Computed values

CdI2-type HfS2, silver dopant on a hafnium site (AgHf) by HSE06 -> nearest-neighbour Ag–S distance, charge state -3 2.72 Å, silver displacement from the lattice site in the -3 charge state 0.03 Å